DFT results

| Formula | Method | Remark | lg(k_fwd/s⁻¹) at 200 °C | lg(k_fwd/s⁻¹) at 300 °C | lg(k_fwd/s⁻¹) at 400 °C | Common logarithm of the rate constant of the back reaction in s⁻¹ per site, at 300 °C and unit coverages |
|---|---|---|---|---|---|---|
| dissociation of adsorbed SiBr into adsorbed Br and Si on Mo(110) | harmonic transition-state theory on r2SCAN+rVV10//rev-vdW-DF2 | the same calculation in rev-vdW-DF2 missed its lab check on barriers; the saddle is mainly another motion than the bond's breaking | 9.3 | 9.8 | 10.2 | 0.6 |